First-principles data

formula & symmetry & system & functional & gap of the paramagnet by DMFT on the frontier bands [eV] & lasting local moment by DMFT on the frontier bands [μB] & instantaneous local moment along one axis by DMFT on the frontier bands [μB] \\
\hline
vanadium tetrabromide (VBr$_{4}$) & P2/m & kelvin: 600 & PBEsol+DMFT on the frontier bands at 600 K, paramagnetic & 1.2 & 1 & 1 \\